Computed values

## V3Mo (space group Fm-3m, #225)
PBEsol results
computed VBM–CBM gap: 0.0 eV

## TiIrO4 (space group I41md)
r²SCAN+D3(BJ) results
computed VBM–CBM gap: 0.0 eV

## Co2Ni8Zn (space group C2/m, #12)
PBEsol+SOC results
computed VBM–CBM gap: 0.0 eV

## Pb6S2SeTe3 (space group C2/m, #12), (010) facet, film thickness 6.6 Å
HISS results
computed VBM–CBM gap: 0.3 eV

## Zr4Ta2C5 (space group C2/m), (010) surface, 9.7 Å film
PBEsol results
computed VBM–CBM gap: 0.0 eV

## RhCoRu2Ni2 (space group Cm)
HSEsol results
computed VBM–CBM gap: 0.0 eV

## BaTaRhO6 (space group P312, #149)
LDA results
computed VBM–CBM gap: 0.0 eV

## Ba2H3I (space group P-3m1, #164), (11-20) facet, film thickness 6.7 Å
LDA results
computed VBM–CBM gap: 2.5 eV